Computed values

transition-state theory on HSE06-D3(BJ)//r²SCAN+rVV10 predicts that the reaction O-GaMe2* + glycol → O-GaMe(OCH2CH2OH)* + CH4 (co-reactant's ligand exchange; following O-H* + GaMe3 → O-GaMe2* + CH4; the grafted Ga is bonded to one O and one OH of the surface) on α-cristobalite SiO2(101) with 4.9 single silanols per nm² (1.63 nm² cell) (remark: r2SCAN+rVV10 missed its lab check on barriers) has a log10 of the rate constant of crossing the barrier in s⁻¹ (from the adsorbed state, 100 °C) of -4.1, a log10 of the rate constant of crossing the barrier in s⁻¹ (from the adsorbed state, 200 °C) of -0.7, a log10 of the rate constant of crossing the barrier in s⁻¹ (from the adsorbed state, 300 °C) of 1.6 and a log10 of the rate constant of crossing the barrier in s⁻¹ (from the adsorbed state, 400 °C) of 3.1.